Simulation summary

We ran r2SCAN on a Zn atom (with a share of the trapped electrons; neighbours O at 1.90, 2.01 and 2.46 Å; nearest metal Ga at 2.36 Å; 2.55 Å from the defect) at interstitial H (charge -1; as a hydroxyl; nearest metals Ga at 2.4 Å, Zn at 2.5 Å, Zn at 2.6 Å, Zn at 2.6 Å and Ga at 2.7 Å) in amorphous Ga-Zn oxide (Ga:Zn = 2:1) (remark: not checked against measurements; a learned potential made the glass; metals trap two of the electrons; includes a lasting rearrangement of the glass; without the cell's charged background, about 0.2 eV higher per unit of positive charge; with the core hole its sign may differ) and found that its initial-state contribution to the Zn 1s binding energy shift from the average over Zn atoms in the defect-free film is 0.61 eV and its initial-state zinc 1s core-electron binding energy minus that of the same atom without the defect is 0.66 eV. When a Ga atom (bonded to 4 O at 1.85 to 1.92 Å) in amorphous indium gallium oxide with an atomic In:Ga ratio of 3:1 (quenched sample no. 7, free of defects) is calculated with r2SCAN (remark: such values missed their lab check; a learned potential made the glass), the ⁷¹Ga quadrupole coupling C_Q (eQV_zz/h) is 14.4 MHz and the electric field gradient asymmetry parameter is 0.79. When a Sn-on-Sb substitution in zinc-blende gallium antimonide in F-43m (-1 charge state, 1 × 10²⁰ defects per cm³, at 300 K within the relaxation time approximation, excluding scattering by free carriers) is calculated with r2SCAN + T-matrix and Boltzmann transport (remark: this method missed its lab check on dopants that give free carriers; the defect's scattering is probably a little low), the upper cutoff frequency for 50% of the cumulative phonon thermal conductivity is 1.1 THz and the phonon mean free path at 50% cumulative thermal conductivity is 610 nm. We ran DD-r2SCAN on a pair made of an Y-on-Zr substitution and a N-on-O substitution in zircon-type ZrSiO4 (minimum-energy configuration at every charge state) (remark: not checked against measurements) and found that its Ω_rel at q = 0 is 11.0 Å³. We ran ωB97X-D3(BJ) on the RhHCl2···SiHCl3 product complex formed by gas-phase ligand exchange between RhCl3 and SiH2Cl2 (singlet state) (remark: a ground state's spin is unsure) and found that its S_rel (298 K, 1 bar, separated reactants as zero) is -173.2 J/(mol K). We ran HSE06 on r2SCAN+rVV10 geometries on Hf0.5Zr0.5O2 + 6.25 at.% Sn (cation basis), orthorhombic Pbca, antipolar (εxx = εyy = +2% referred to the polar phase's (001) plane, this phase's own lowest-energy orientation, one SQS realization, Hf15Zr15Sn2O64) (remark: not checked against measurements) and found that its theoretical band gap (counting any defect levels) is 5.35 eV. When an interstitial Zn atom in cubic gallium arsenide (q = +1, 1 unpaired spin, defect density 1e20 cm⁻³, without phonon-carrier scattering) is calculated with r2SCAN + T-matrix and Boltzmann transport (remark: this method missed its lab check on dopants that give free carriers; the defect's scattering is probably a little low; leaves out scattering by the defect's spin or reorientation), the κ_lat at 300 K with boundary scattering (L = 20 nm) is 5.54 W/(m K), the κ_lat at 300 K with boundary scattering (L = 100 nm) is 10.5 W/(m K) and the κ_lat at 300 K with boundary scattering (L = 1000 nm) is 17.6 W/(m K). When the band of the Ru-O stretch of O bonded to C and three Ru (2 modes per cell) at the reacting site after the step MeOH → OMe* + H* (MeOH dissociates at a bond to H) on Ru(0001), with a quarter layer of O in hcp hollows (2×2) (1.0 nm² cell) is calculated with r2SCAN+rVV10 (remark: such values missed their lab check in r2SCAN+rVV10; the product may have lower forms), the intensity-weighted average harmonic wavenumber is 337 cm⁻¹ and the harmonic wavenumber after deuteration (H → D) is 323 cm⁻¹.